crystal, space group, case, functional, result
Pt2B, P63/mmc, "Br substituting for B, 1 in 8", DFT-r2SCAN, density of states within about 0.4 eV of the Fermi level 0.392 states/eV per atom
ZrCo₄Pd, F-43m, "neutral zirconium-on-palladium antisite defect, calculated in a cell of 24 atoms", DFT-PBEsol, density of states within about 0.4 eV of the Fermi level 1.261 states/eV per atom; spin polarisation near the Fermi level -55.76 %; net spin moment of the cell 18.06 μB; largest spin moment on one atom 1.283 μB